Simulation summary

With r2SCAN, we obtain for Ba4TiIr3O12 (space group No. 166) a Fermi-level DOS including spin-orbit effects of 0.40 per eV per atom.

Calculations on Ca2YPt (space group No. 99) with r2SCAN yield a Fermi-level DOS including spin-orbit effects of 0.63 per eV per atom and a cohesive energy with SOC of 3.93 eV/atom.

Calculations on Ca2Au2InGa3 (space group No. 8) with r2SCAN yield a Fermi-level DOS including spin-orbit effects of 0.27 per eV per atom.

Calculations on Au2ZrAl (space group No. 225) with r2SCAN yield a Fermi-level DOS including spin-orbit effects of 0.30 per eV per atom.

With r2SCAN, we obtain for Hf8C3N2 (space group No. 12) a Fermi-level DOS including spin-orbit effects of 0.38 per eV per atom and a cohesive energy with SOC of 7.35 eV/atom.

With r2SCAN, we obtain for Hf3TiIn4 (space group Pmna) a Fermi-level DOS including spin-orbit effects of 0.70 per eV per atom.

Calculations on Ca2Au7Ga2 (space group No. 12) with r2SCAN yield a Fermi-level DOS including spin-orbit effects of 0.34 per eV per atom.

Calculations on Y2TiPt9 (space group No. 123) with r2SCAN yield a Fermi-level DOS including spin-orbit effects of 0.63 per eV per atom and a cohesive energy with SOC of 5.91 eV/atom.

With r²SCAN+rVV10, we obtain for plutonium diantimonide (space group No. 64) a Fermi-level DOS including spin-orbit effects of 0.52 per eV per atom.

With r2SCAN, we obtain for TaRu3 (space group No. 62) a Fermi-level DOS including spin-orbit effects of 0.70 per eV per atom and a cohesive energy with SOC of 6.62 eV/atom.

With r2SCAN, we obtain for CuMnPu2O8 (space group Cmmm) a Fermi-level DOS including spin-orbit effects of 0.36 per eV per atom.

Calculations on TiNbMoIr (space group No. 216) with r2SCAN yield a Fermi-level DOS including spin-orbit effects of 0.25 per eV per atom.